## amorphous GeS$_2$ network, reaction S-S + NH3 → S-NH2 + H-S of one molecule with one S-S bond, at a representative 2.02 Å bond whose attacked S binds 1 S and 1 Ge and whose leaving S binds 1 S and 1 Ge at 105° to the bond
r2SCAN+rVV10 results
remark: this method missed its lab check on reaction energies; a learned potential made the glass
reaction energy (from the free gas and the empty glass, negative if favourable): 0.36 eV

## α-Al$_2$O$_3$, Mo dopant on an Al site (Mo$_{\mathrm{Al}}$), charge 0, spin 3/2, about C3 symmetry, nucleus: Al with 6 O at 1.84 to 2.02 Å, 2.7 Å from the atom with the most spin
hybrid DFT (HSE06) results
remark: the isotropic part lacks core polarization
principal ²⁷Al hyperfine value (smallest in size): -0.85 MHz
principal ²⁷Al hyperfine value (middle in size): -3.01 MHz
principal ²⁷Al hyperfine value (largest in size): -3.01 MHz

## 3C-SiC in F-43m, B on C's site next to P on Si's site, 3C polytype, charge 0, C3v symmetry, atom: the defect's B, with 1 P and 3 Si as neighbours
HSE06 at r2SCAN's lattice results
single-atom (Einstein) wavenumber (stiffest axis, with all other atoms held): 823 cm-1

## Hf1 O4 Si1 in No. 141, Y dopant on a Hf site complexed with Si on the Hf site (Y$_{\mathrm{Hf}}$–Si$_{\mathrm{Hf}}$), charge 0, spin 1/2, about Cs symmetry, nucleus: O with 1 Si at 1.70 Å and 1 Y at 2.50 Å, with the most spin
r2SCAN on HSE06 geometries results
remark: a lower, rearranged state exists
quadrupole coupling eQVzz/h of ¹⁷O: -12.5 MHz
net spin on the atom (in its Voronoi cell): 0.761 electrons

## bare hexagonal La2O3(0001), etch step Br2(g) → Br and Br, at the surface (Br2 breaking its Br-Br bond), 1.20 nm² cell
r2SCAN+rVV10 results
highest occupied level of the slab (before the step, relative to vacuum): -5.80 eV
lowest unoccupied level of the slab (before the step, relative to vacuum): -1.34 eV
change in the cell's outward dipole (with the products adsorbed, from the surface before the step): -0.45 e Å

## amorphous GaZnO_x (Ga/Zn = 2/1), Ga atom (bonded to 4 O; 3.49 Å from the defect) at an O vacancy (charge +2; the missing O was bonded to 2 Ga and 1 Zn; nearest metals Ga at 1.9 Å, Ga at 2.2 Å, Zn at 2.5 Å, Ga at 3.4 Å and Ga at 3.5 Å)
DFT (r2SCAN) results
remark: such values missed their lab check; a learned potential made the glass
quadrupole coupling C_Q of ⁷¹Ga: -11.7 MHz
field-gradient asymmetry η: 0.22

## Mg at the Σ7 symmetric tilt GB with (321) boundary plane and [$\bar{1}$11] rotation axis in fcc Ir, Ir substitutional site, 3.5 Å off the boundary plane, 1 solute/0.83 nm²
DFT (r2SCAN) results
remark: this method missed its lab check
segregation energy from a substitutional site in bulk Ir (negative if bound): -0.16 eV

## decomposition of Rh(CH$_2$CHCH$_2$)(CO)$_2$* to Rh(CH$_2$CHCH)(CO)$_2$* + H* over Al/Rh-terminated RhAl(110) in the presence of coadsorbed C$_2$H$_5$ (4.0 nm⁻²), A = 1.01 nm²
rev-vdW-DF2 results
remark: the barrier may be too high, as the path starts above the reactants' lowest state; the layer rearranges into a higher form than its reference, and a lower one may exist
C-H distance in the transition state (breaking bond): 1.70 Å
magnitude of the transition state's imaginary frequency (rigid slab): 758 cm-1
net Bader charge on the adsorbate in the transition state: -1.17 e
zero-point correction to the forward barrier: -0.18 eV

## amorphous multicomponent oxide with In, Ga and Zn cations in a mole ratio of 1:4:1, O atom (bonded to 1 In, 2 Ga and 1 Zn; to 2 Ga and 1 Zn without the defect; 3.16 Å from the defect) at an O vacancy with one H 3.1 Å away (charge -1; as H on metal; the missing O was bonded to 3 Ga; the metals nearest to the vacant site are Ga at 1.6 Å, Ga at 2.3 Å, Ga at 2.6 Å, Ga at 3.0 Å and Zn at 3.2 Å)
HSE06 on r2SCAN geometries results
remark: such values missed their lab check; a learned potential made the glass; it may ionize in a larger cell; metals trap two of the electrons, and in HSE06 such forms are almost never as stable as charge +1; includes a lasting rearrangement of the glass
quadrupole coupling C_Q of ¹⁷O: -4.28 MHz

## gas-phase e⁻ + Co(CO)$_2$(NO)(C5H5N) → [Co(CO)$_2$(NO)]⁺ + C5H5N + 2 e⁻, py: pyridine
ωB97M-V//ωB97X-D3(BJ) results
remark: not checked against measurements; spin-contaminated
thermochemical threshold energy at 0 K: 8.33 eV

## hydroxylated α-cristobalite SiO$_2$(101) (single silanols, 4.9 OH/nm²), band of the O-H stretch of weakly hydrogen-bonded OH bonded to Si (the higher in wavenumber of 2 such; one mode per cell) at the reacting site after the step O-Ru(C5H5)* + H2O + H2O → O-Ru(OH)* + CpH + H2O (earlier: RuCp2 binds at O-H and loses Cp as CpH), simulation cell of 1.6 nm²
rev-vdW-DF2 results
remark: such values missed their lab check in r2SCAN+rVV10; the product may have lower forms
harmonic wavenumber: 3590 cm-1

## uncharged aqueous species [Ru(H$_2$PO$_4$)(OH)$_3$(H$_2$O)$_2$], octahedral, triplet, ligand bound by 1 phosphoryl O, protonated at phosphoryl O ×2; ligand, in any protonation state: phosphate
B3LYP-D4/C-PCM with no outer waters results
highest harmonic wavenumber: 3795 cm-1

## hydroxylated monoclinic ZrO$_2$ ($\bar{1}$11) facet with 4.5 μ-OH groups per nm², surface Zr atom (bonded to 6 O; 1.4 Å below the adsorbate-free surface's top heavy atom) beside intact adsorbed acetone, coverage 0.75 × 10¹⁴ cm⁻²
r2SCAN+rVV10 results
remark: a bond of the surface opens
shortest bond length Zr-O: 1.98 Å
longest bond length Zr-O: 2.21 Å

## ferroelectric o-phase (Pca21) ZrO$_2$ (001) layer between two grounded Ti-terminated TiN (111) contacts, 8 cation planes thick, rock-salt TiN strained to fit the film, abrupt single-domain model, polarization counted from cubic fluorite, with 1/2 O removed and 1/2 N added for each outermost cation at its top interface
LDA on r2SCAN+rVV10 geometries results
remark: not checked against measurements; a band edge is near the Fermi level in r2SCAN+rVV10, so carriers may spill into the film; electrons in the film probably pin an interface's barrier
difference between the polarities in the two interfaces' mean electron barrier (polarized up minus down): -0.07 eV

## gaseous Ge(hmds)(OH), name: (bis(trimethylsilyl)amido)(hydroxo)germanium
ωB97X-D3(BJ) results
Ge-N distance: 1.838 Å
Ge-O distance: 1.809 Å
N-Ge-O angle: 98 degrees

## amorphous multicomponent oxide with In, Ga and Zn cations in a mole ratio of 3:1:1, O atom (bonded to 2 In and 1 Ga; 2.79 Å from the defect) at interstitial H (charge -1; as H on metal; nearest metals In at 1.9 Å, In at 2.2 Å, Ga at 2.8 Å, Zn at 2.9 Å and In at 2.9 Å)
DFT (r2SCAN) results
remark: not checked against measurements; a learned potential made the glass; usually not the lowest form at this charge; without the cell's charged background, about 0.2 eV higher per unit of positive charge; with the core hole its sign may differ
initial-state O 1s binding-energy shift (relative to its element's mean in the defect-free film): 0.41 eV
initial-state O 1s binding-energy shift (relative to the same atom without the defect): -0.05 eV